crystal, system, method, remark, "Fermi contact coupling of 75As at the atom carrying the most spin, charge state +1 [MHz]"
2 H at a regular As–As bond near the interface of Al₂O₃ on In₀.₅Ga₀.₅As(001) with an As-terminated surface, "bottom As-terminated (001) In₀.₅Ga₀.₅As/Al₂O₃ interface #2, site 1.2 Å into In₀.₅Ga₀.₅As", hybrid DFT (HSE06), one site in one model; this method missed its lab check, 72.1